Computed values

| Compound | System | Method | Remark | Result |
|---|---|---|---|---|
| Mo(110)-(2×1)-O (0.5 ML, threefold hollow sites) | reaction C4H9S* → C4H9* + S* at a full inhibitor layer of butanethiol (bound by BuSH → C4H9S* + ½ H2; 5.0 per nm²), slab cell with a surface area of 1.82 nm² | RPBE//r2SCAN+rVV10 | r2SCAN+rVV10 missed its lab check on layers' densities and losses | energy barrier to reaction 1.06 eV |
| hexagonal La₂O₃(0001) surface with a hydroxyl density of 10.0 OH/nm² | reaction O-H* + HfCp(NMe2)3 → O-Hf(NMe2)3* + CpH (HfCp(NMe2)3 = (cyclopentadienyl)tris(dimethylamido)hafnium), slab cell with a surface area of 1.20 nm² | optB88-vdW//r2SCAN+rVV10 | r2SCAN+rVV10 missed its lab check on barriers; a lower path may exist; includes a rearrangement of the surface; other bonds change too; the slab has a lower form; the surface has many forms, and lower ones may exist | Ea from the adsorbed state 0.66 eV |
| Si₀.₅Ge₀.₅(100) with OH on each dimer's Si and H on its Ge, on alternate sides of the row | reaction MoF6 → MoF6* (in which the surface's Si-Ge bond parts), slab cell with a surface area of 1.22 nm² | HSE06-D3(BJ)//r2SCAN+rVV10 | r2SCAN+rVV10 missed its lab check on barriers; a spin crossing wasn't calculated; an electron probably moves on adsorption; its electronic state is in doubt; one random arrangement of the alloy; the path was followed in a higher electronic state | Ea from the adsorbed state 0.39 eV |
| amorphous Si3N4 with 4.3 NH2 and 4.3 NH per nm², carrying the product of N-H* + Ru(EtCp)(NC4H4) → N-Ru(EtCp)* + pyrrole | reaction Ru(EtCp)* + H2 → RuH(EtCp)* + H* (with that H on an atom that held the fragment), 1.16 nm² cell | rev-vdW-DF2//r2SCAN+rVV10 | not checked against measurements; a higher saddle may lie on the way; a lower path may exist; its edge-sharing tetrahedra may be unusually reactive; one patch of a glass that a learned potential made; the precursor's own reaction is doubtful; the slab has a lower form | Ea from the adsorbed state 1.01 eV; transition-state energy referenced to the reactants at infinite separation 0.90 eV |